Calculations on the Al-Ta pair (Al_Zr–Ta_Zr) in monoclinic ZrO2 (charge +1, spin 1/2, about C1 symmetry, nucleus: Zr with 7 O at 2.04 to 2.31 Å, 2.31 Å from the atom with the most spin) with r²SCAN on HSE06 geometries (remark: a lower, rearranged state exists; the isotropic part lacks core polarization; in a test radical the isotropic part was over 25% off the all-electron value) yield a ⁹¹Zr anisotropic hyperfine coupling constant b (A∥ = a + 2b) of 0.62 MHz.